Simulation summary

| Compound | Space group | Case | Method | Density of states within about 0.4 eV of the Fermi level [states/eV per atom] |
|---|---|---|---|---|
| YZnGa | #186 | Au_Zn, sublattice concentration 1/8 | HSE06 | 0.223 |
| Ca3MgLa2Pt4 | C222 | - | vdW-DF-C09 | 0.594 |